At the GGA-PBEsol level, SrYZn2Ga2 (P-3m1) shows a formation energy of -0.5 eV per atom.
At the PET-OMAD-S (machine-learned potential) level, YHfN2 (R-3m) shows a bulk modulus B of 202 GPa.
According to SevenNet-l3i5 (machine-learned potential), MgLa2InN (P4/mmm) has a lowest zone-center optical phonon frequency (negative if imaginary) of -31.89 cm^-1.
According to PET-OMAD-S (machine-learned potential), Al3NPAs (P3m1) has a lowest zone-center optical phonon frequency (negative if imaginary) of 47.30 cm^-1.
According to HSE, FrAu2CuSe2 (C2/m) (+2% uniaxial strain along [010]) has a calculated band gap E_g of 2.2 eV.
At the GGA-PBEsol level, TaIr2Ni (P4/mmm) shows a V/N of 14 Å³ per atom.
At the GGA-PBEsol level, MgYNO (P4/mmm) (remark: without LO-TO splitting) shows a highest optical phonon frequency at Γ of 518 cm^-1.
At the r²SCAN level, RhCuAl (P-3m1) shows an average DOS within approximately ±0.2 eV of the Fermi level of 0.468 states/eV per atom, a polarization-averaged intraband plasma energy of 5.714 eV, a Drude plasma frequency for light polarized in the basal plane of 5.833 eV, a c-axis unscreened plasma energy of 5.470 eV, a directionally averaged resistivity–mean free path product of 9.400 10⁻¹⁶ Ω m² and a basal-plane ρλ of 8.751 10⁻¹⁶ Ω m².
According to r²SCAN, Hf2RhAu3 (P4mm) has a unit-cell parameter a of 3.503 Å, a lattice constant c of 8.689 Å, a ρ_calc of 16.37 g/cm³, an average nearest-neighbor distance ⟨d_NN⟩ of 2.821 Å, a minimum first-shell distance around Au of 2.799 Å and a maximum first-shell Au–neighbour separation r_max of 3.028 Å.
According to rVV10, TiZr2S2Se4 (C2/m) has a lowest zone-center optical phonon frequency (negative if imaginary) of -77.47 cm^-1.
At the r²SCAN level, Pb2Fe2OS2F2 (I4/mmm) shows a unit-cell parameter a of 3.993 Å, a lattice constant c of 18.61 Å, a ρ_calc of 7.213 g/cm³, an average nearest-neighbor distance ⟨d_NN⟩ of 2.365 Å, a minimum first-shell distance around O of 1.996 Å and a maximum first-shell O–neighbour separation r_max of 1.996 Å.
At the GGA-PBEsol level, Sr3SeTe2 (C2/m) shows a static k value of 12.